1. Bi2 Te1 Y3 in Immm, wavelength: 1550, thickness: 10: DFT-r2SCAN contrast of the reflectance between polarisations at 1550 nm 1 points